DFT results

r2SCAN+rVV10 run on CaLa3Y3Se8 (R-3m) finished: computed VBM–CBM gap = 0.00 eV